ordered SnS0.5Se1.5 [No. 166] was studied in HSE06+D3, where its lattice constant a equals 7.540 Å, its lattice constant c equals 19.31 Å, its density equals 5.306 g/cm³, its mean distance to the nearest neighbour equals 2.643 Å and its mean spacing of the layers equals 6.438 Å. RuCa3O6 [No. 148] was studied in r2SCAN, where its lattice constant a equals 9.330 Å and its lattice constant c equals 10.86 Å.